lanthanum nickel germanide (La3Ni3Ge2) (#63) | HSE | calculated VBM–CBM gap 0.00 eV
lanthanum palladium silver germanide (La2PdAgGe2) (#187) | HSE | calculated VBM–CBM gap 0.00 eV
Ti2TaSn (P4/mmm), (110) surface, 7.2 Å film | WC | calculated VBM–CBM gap 0.00 eV
strontium calcium sulfide (SrCa5S6) (#12), (010) face, t_film = 6.0 Å | HSE | calculated VBM–CBM gap 2.26 eV